Simulation summary

1. Li<sub>15</sub>Si<sub>4</sub> (space group No. 220), neutral Si vacancy (V<sub>Si</sub>), 38-atom cell, Li-rich growth conditions: PBE (remark: doubtful: it includes the strain energy of another functional's geometry) formation energy E<sub>f</sub> -0.06 eV
2. In<sub>2</sub>YAlN<sub>4</sub> (space group No. 156), neutral N vacancy (V<sub>N</sub>) (next to 1 Al), 32-atom supercell, +1.5% in-plane biaxial strain, (0001)-oriented in the ordered crystal's frame, pure-element reservoirs: PET-OMat-S (machine-learned potential) formation energy E<sub>f</sub> 3.14 eV
3. stishovite (SiO<sub>2</sub>) (space group No. 136), neutral interstitial O (O<sub>i</sub>), 48-atom cell, O-rich growth conditions: PBEsol formation energy E<sub>f</sub> 5.41 eV
4. GeSi3 (space group P3m1), neutral Ge-on-Si antisite (next to 1 Ge and 3 Si), under -1.5% of biaxial strain in the (0001) plane, 36-atom cell, Si-rich: PBE formation energy E<sub>f</sub> -0.08 eV
5. Sn2GeSi9 (space group P31m), neutral Ge interstitial, 36-atom cell, from the pure elements: r²SCAN+rVV10 (remark: doubtful) formation energy E<sub>f</sub> 3.04 eV
6. Li<sub>2</sub>MgAg<sub>4</sub>Zn (space group No. 166), neutral antisite Mg on the Li sublattice (Mg<sub>Li</sub>), vs. pure elements, 32 atoms/cell: r2SCAN (remark: doubtful: it includes the strain energy of another functional's geometry) formation energy E<sub>f</sub> -0.01 eV
7. Ba<sub>2</sub>PbTiO<sub>6</sub> (space group No. 8), neutral interstitial O (O<sub>i</sub>), vs. pure elements, 30 atoms/cell: PBE formation energy E<sub>f</sub> 1.02 eV
8. NaAg2SbS4 (space group I-42m), neutral Na vacancy, 32-atom cell, from the pure elements: PET-OMat-S+D3(BJ) (machine-learned potential) (remark: doubtful: it relaxed to a cell whose proportions differ from the given one's by over 8%) formation energy E<sub>f</sub> 2.82 eV
9. ordered Mg<sub>0.5</sub>Zn<sub>0.5</sub>O (space group No. 8), neutral interstitial Zn (Zn<sub>i</sub>), vs. pure elements, 36 atoms/cell: r2SCAN formation energy E<sub>f</sub> 4.56 eV
10. TaWO4 (space group Cmmm), neutral W vacancy, 24-atom cell, from the pure elements: LAK (remark: doubtful: it includes the strain energy of another functional's geometry) formation energy E<sub>f</sub> -0.46 eV
11. ordered Si<sub>0.5</sub>Ge<sub>2.5</sub>N<sub>4</sub> (space group No. 166), neutral N vacancy (V<sub>N</sub>) (next to 4 Ge), vs. pure elements, 28 atoms/cell: PET-OMat-S (machine-learned potential) formation energy E<sub>f</sub> 1.93 eV
12. MgZn<sub>3</sub>S<sub>3</sub>Te (space group No. 156), neutral Te vacancy (V<sub>Te</sub>), vs. pure elements, 32 atoms/cell: MACE-MPA-0 (machine-learned potential) formation energy E<sub>f</sub> 2.45 eV
13. Zn5SSe3Te (space group Imm2), neutral Se vacancy (site 2 of 3), 30-atom cell, from the pure elements: PBE+D3(BJ) (remark: doubtful: it includes the strain energy of another functional's geometry) formation energy E<sub>f</sub> 3.65 eV
14. MgHgZn3S5 (space group Cm), neutral Mg-on-Zn antisite (site 2 of 3), 30-atom cell, from the pure elements: LDA (remark: doubtful: it includes the strain energy of another functional's geometry) formation energy E<sub>f</sub> -1.38 eV
15. L12 FeNi<sub>3</sub>, neutral antisite Fe on the Ni sublattice (Fe<sub>Ni</sub>), 32-atom cell, Ni-rich growth conditions: PET-OMat-S (machine-learned potential) formation energy E<sub>f</sub> 0.51 eV
16. TiCrC2 (space group R-3m), neutral Ti-on-Cr antisite, 28-atom cell, from the pure elements: LDA (remark: doubtful: it includes the strain energy of another functional's geometry) formation energy E<sub>f</sub> -1.87 eV
17. rutile-type IrO<sub>2</sub>, neutral Ir vacancy (V<sub>Ir</sub>), 24-atom cell, Ir-rich growth conditions: PBEsol formation energy E<sub>f</sub> 3.10 eV
18. ordered Ta<sub>0.25</sub>Nb<sub>0.75</sub>O<sub>2</sub> (space group No. 65), neutral O vacancy (V<sub>O</sub>) (site 2 of 3), vs. pure elements, 24 atoms/cell: SevenNet-l3i5 (machine-learned potential) formation energy E<sub>f</sub> 4.82 eV
19. MoReSn2S8 (space group P3m1), neutral S-on-Sn antisite (site 2 of 2), 36-atom cell, from the pure elements: LDA (remark: doubtful: it includes the strain energy of another functional's geometry) formation energy E<sub>f</sub> 1.09 eV
20. tetragonal GeO<sub>2</sub>, neutral O vacancy (V<sub>O</sub>), 24-atom cell, Ge-rich growth conditions: PBEsol formation energy E<sub>f</sub> 2.04 eV
21. BaSrMgWO<sub>6</sub> (space group No. 216), neutral Sr vacancy (V<sub>Sr</sub>), vs. pure elements, 40 atoms/cell: PBE formation energy E<sub>f</sub> 8.17 eV
22. TaNb<sub>2</sub>MoAl<sub>12</sub> (space group No. 47), neutral Al vacancy (V<sub>Al</sub>) (site 6 of 6), vs. pure elements, 32 atoms/cell: PBEsol formation energy E<sub>f</sub> 2.19 eV
23. HfZrGe<sub>2</sub>O<sub>8</sub> (space group No. 82), neutral H interstitial (H<sub>i</sub>), vs. pure elements, 24 atoms/cell: MACE-MPA-0 (machine-learned potential) formation energy E<sub>f</sub> 0.14 eV
24. Be₄AgLi₃P₄ (space group I4mm, #107), point defect Vac_P⁰ (site 1 of 3), 24-atom cell, from the pure elements: MACE-MPA-0 (machine-learned potential) formation energy E<sub>f</sub> 1.44 eV